Calculated properties

With SevenNet-l3i5 (machine-learned potential), we obtain for La9Pd2Pt4 (P1, #1) a transverse sound velocity v_t of the polycrystalline aggregate of 0.811 km s⁻¹ and a Debye temperature Θ_D from the average sound velocity of 90.31 K.
Calculations on Hf5ZrCN5 (Cm) with PET-MAD-S 1.6 (machine-learned potential) yield a transverse sound velocity v_t of the polycrystalline aggregate of 3.394 km s⁻¹ and a Debye temperature Θ_D from the average sound velocity of 490.9 K.
Calculations on TiNbAl6 (Cmmm, #65) with PET-OMAD-S (machine-learned potential) yield a transverse sound velocity v_t of the polycrystalline aggregate of 4.673 km s⁻¹ and a Debye temperature Θ_D from the average sound velocity of 612.9 K.
Calculations on TiV3CoPd3Si4 (Pm, #6) with SevenNet-l3i5 (machine-learned potential) yield a transverse sound velocity v_t of the polycrystalline aggregate of 2.861 km s⁻¹ and a Debye temperature Θ_D from the average sound velocity of 399.1 K.
With PET-OMat-S (machine-learned potential), we obtain for ordered PtPd3Si0.5Ge3.5 (Cm, #8) a transverse sound velocity v_t of the polycrystalline aggregate of 2.160 km s⁻¹ and a Debye temperature Θ_D from the average sound velocity of 283.6 K.
With DFT-PBE, we obtain for Ta4SiC3 (Pm-3m, #221) a transverse sound velocity v_t of the polycrystalline aggregate of 3.486 km s⁻¹ and a Debye temperature Θ_D from the average sound velocity of 494.3 K.
With PET-OMat-S (machine-learned potential), we obtain for Pt6CoIrSi8 (Cm) a transverse sound velocity v_t of the polycrystalline aggregate of 2.609 km s⁻¹ and a Debye temperature Θ_D from the average sound velocity of 354.3 K.
With DFT-PBEsol, we obtain for Ir4AlGa3 (Im-3m) a transverse sound velocity v_t of the polycrystalline aggregate of 2.049 km s⁻¹ and a Debye temperature Θ_D from the average sound velocity of 288.0 K.
Calculations on HgInGaTe4 (I-4, #82) with PET-OMAD-S (machine-learned potential) yield a transverse sound velocity v_t of the polycrystalline aggregate of 1.506 km s⁻¹ and a Debye temperature Θ_D from the average sound velocity of 156.7 K.
Calculations on Mg3Cd3Se5S (P31m) with MACE-MPA-0 (machine-learned potential) yield a transverse sound velocity v_t of the polycrystalline aggregate of 1.939 km s⁻¹ and a Debye temperature Θ_D from the average sound velocity of 213.2 K.
Calculations on PdPt2Ni12 (C2/m) with EAM (force field) yield a transverse sound velocity v_t of the polycrystalline aggregate of 2.423 km s⁻¹ and a Debye temperature Θ_D from the average sound velocity of 356.5 K.
With PET-OMat-S (machine-learned potential), we obtain for ordered YAl2In0.5Ga0.5N4 (C2/m, #12) a transverse sound velocity v_t of the polycrystalline aggregate of 4.401 km s⁻¹ and a Debye temperature Θ_D from the average sound velocity of 659.4 K.
With PET-OMat-S (machine-learned potential), we obtain for YSc3Pt4Bi4 (P-43m, #215) a transverse sound velocity v_t of the polycrystalline aggregate of 2.047 km s⁻¹ and a Debye temperature Θ_D from the average sound velocity of 235.9 K.
With DFT (LDA), we obtain for ordered Zn0.5Cd0.5In2O4 (F-43m, #216) a transverse sound velocity v_t of the polycrystalline aggregate of 2.716 km s⁻¹ and a Debye temperature Θ_D from the average sound velocity of 385.8 K.
Calculations on Sc6InGa2N9 (P-31m) with PET-OMat-S+D3(BJ) (machine-learned potential) yield a transverse sound velocity v_t of the polycrystalline aggregate of 4.548 km s⁻¹ and a Debye temperature Θ_D from the average sound velocity of 676.3 K.
With Tersoff (force field), we obtain for ordered Si0.125Ge0.875 (P-43m, #215) a transverse sound velocity v_t of the polycrystalline aggregate of 3.397 km s⁻¹ and a Debye temperature Θ_D from the average sound velocity of 397.0 K.